compound	symmetry	system	theory	remark	vertical emission energy if radiative (electron capture at charge 0) [eV]	vertical photoionization energy (electron release from charge -1) [eV]
monoclinic HfO2	P21/c	interstitial Ir, net spin 1 μB at charge 0 and 0 μB at charge -1, in a metastable form at charge 0	HISS	one charge is never the lowest (negative U); such values missed their lab check	1.21	3.53